ScP₃O₉ (Cc, monoclinic), free holes by r2SCAN with spin–orbit coupling (remark: The holes are so heavy that they may hop rather than move in bands, which the calculation assumes) => Seebeck coefficient at 600 K (doping 1e+18 per cm³) 771 μV/K, Seebeck coefficient at 600 K (doping 1e+19 per cm³) 572 μV/K, Seebeck coefficient at 600 K (doping 1e+20 per cm³) 374 μV/K, Seebeck coefficient at 600 K (doping 1e+21 per cm³) 172 μV/K
BiCa₂Sr₂SbO (I4mm, tetragonal), 600 K by r2SCAN+rVV10 => lattice thermal conductivity 1.6 W/(m K), isotopically pure lattice thermal conductivity 1.6 W/(m K), lattice thermal conductivity in 100 nm grains 1.2 W/(m K), lattice thermal diffusivity 1.1 mm²/s, isochoric heat capacity 1.47 MJ/(m³ K), heat capacity weighted anharmonic linewidth percent of frequency 6.7